Simulation summary

r2SCAN+rVV10 gives the etch step (*Ge)2(*GeH)Ge• + CF3I(g) → (*Ge)2(*GeH)GeI + CF3(g) (the dangling bond taking I from CF3I) on Ge(100)-(2×1), with one H on each dimer atom (1.28 nm² cell) a zero-point contribution to the adsorption energy of the reactant of -0.02 eV and a ZPE(separated products) − ZPE(separated reactants) of -0.02 eV.